Q: What does SevenNet-l3i5+D3(BJ) (machine-learned potential) give for Rb2PdSe2 [#71]?
A: The mean atomic volume is 28.9 Å3/atom.

Task: estimate the RPA@r2SCAN result for B4P3N [#44].
Answer: heat of formation -0.17 eV per atom